At the PBEsol level, Ti2RuAl in P4/mmm, No. 123 shows an electronic DOS in a window of about ±0.2 eV centered on the Fermi energy of 0.969 states/eV per atom, a ⟨vF⟩ of 2.236 10⁵ m/s, an arithmetic mean of the Voigt and Reuss shear moduli of 53.73 GPa, a Young's modulus E in the Hill approximation of 145.0 GPa, a stiffness matrix element C11 of 226.5 GPa and a stiffness matrix element C12 of 125.9 GPa.

At the LAK level, ordered Mg0.5Zn0.5O in R3m, No. 160 shows a formation energy of -2.36 eV per atom.

At the PBEsol level, W2IrPt in Pmm2, No. 25 shows a frequency of the lowest Γ-point optical mode (negative values denote imaginary frequencies) of 105.2 cm-1, an electron-phonon coupling parameter of 0.282 and an electron MFP at 300 K of 9.481 nm.

At the PBEsol level, Sr2ZnN2 in I4/mmm, No. 139 (remark: doubtful) shows a hole eff. mass (directional harmonic avg.) of 0.745 m_0.